First-principles data

ScGaO3 [R3c] by MS2 (remark: doubtful: it includes the strain energy of another functional's geometry) → mixing energy relative to Sc2O3 and Ga2O3 in the R-3c structure 28.10 meV atom⁻¹
Sc3GaO6 [R3, no. 146] by PBE (remark: doubtful: it includes the strain energy of another functional's geometry) → mixing energy relative to Sc2O3 and Ga2O3 in the R-3c structure 21.43 meV atom⁻¹
ScGa3O6 [R3, no. 146] by HSE06 (remark: doubtful: it includes the strain energy of another functional's geometry) → mixing energy relative to Sc2O3 and Ga2O3 in the R-3c structure 20.74 meV atom⁻¹